the reaction cyclo[CH2CH2CH2CHCHCH]* → chd* + H* on Ru(10-11), chd: 1,3-cyclohexadiene
functional: rev-vdW-DF2
remark: not checked against measurements
energy of reaction with all species adsorbed separately: -0.50 eV

CH3CHCH(ads) → CH2CHCH(ads) + H(ads) on the Cu(111) surface
functional: r2SCAN+rVV10//rev-vdW-DF2
remark: not checked against measurements
energy of reaction with all species adsorbed separately: 0.26 eV

RuCl4* + SiI3* → RuCl3* + SiClI3* on Ru/Si-terminated RuSi(110) (CsCl-type)
functional: rev-vdW-DF2
remark: this method puts whole depositions too far uphill
energy of reaction with all species adsorbed separately: 1.24 eV

HCO_ads → CO_ads + H_ads on silicon-terminated TiSi2(111) with the C54 structure
functional: rev-vdW-DF2
remark: not checked against measurements
energy of reaction with all species adsorbed separately: -0.15 eV

Si(001)-(2×1) with no spectator adsorbates around the reaction site, reaction CH2* → CH* + H* (decomposition of an adsorbed fragment; the group's H moves to a surface Si atom that is bonded to its site) bridging neighbouring atoms of two dimers in one row (Si and Si), 2.36 nm² supercell
functional: rev-vdW-DF2//r2SCAN+rVV10
remark: not checked against measurements
reaction energy into the product at the optimal site identified: -0.18 eV

the reaction CH2CHCH2* → CH2CHCH* + H* on Si-terminated CoSi2(111) precovered with 16.1 Si per nm², 1.12 nm² cell
functional: r2SCAN+rVV10//rev-vdW-DF2
remark: not checked against measurements
energy of reaction with all species adsorbed separately: 0.18 eV

Al(CH3)I(ads) → AlI(ads) + CH3(ads) on Al3Ta(110) with Al termination
functional: optB88-vdW//rev-vdW-DF2
remark: this method puts whole depositions too far uphill; the surface itself rearranges
energy of reaction with all species adsorbed separately: 0.55 eV

reaction chd* → cyclo[CH2CHCHCHCHCH]* + H* on Si-terminated tetragonal MoSi2(112), chd: 1,3-cyclohexadiene
functional: r2SCAN+rVV10//rev-vdW-DF2
remark: not checked against measurements
energy of reaction with all species adsorbed separately: 0.08 eV

elementary step Al(CH3)ClF* → AlClF* + CH3* on RhAl(110) with mixed Al/Rh termination
functional: rev-vdW-DF2
remark: this method puts whole depositions too far uphill
energy of reaction with all species adsorbed separately: 0.08 eV

reaction Al(EtCp)Cl2* → AlCl2* + (EtCp)* on Al/Ir-terminated IrAl(110)
functional: optB88-vdW//rev-vdW-DF2
remark: this method puts whole depositions too far uphill
energy of reaction with all species adsorbed separately: -0.08 eV

W(110) with 5.3 Cl/nm² on the terrace, etch step *WOCl3 + *Cl → WOCl4(g) (the W is an adatom, and takes Cl from the terrace), 1.13 nm² supercell
functional: RPBE//r2SCAN+rVV10
remark: not checked against measurements
reaction energy to the separated products: 2.40 eV
ΔE_rxn (to adsorbed products): 0.51 eV
energy change on desorption of the gaseous product: 1.90 eV

Mo(110) (clean surface), reaction MoOF4 → MoOF3* + F* at a full inhibitor layer of butanethiol (bound by BuSH → C4H9S* + ½ H2; 5.9 per nm²), less one molecule per cell,, surface cell area 1.54 nm²
functional: optB88-vdW//r2SCAN+rVV10
remark: not checked against measurements; the inhibitors move aside, over an unknown barrier
final-state energy with products adsorbed, relative to reactants at infinite separation: -2.50 eV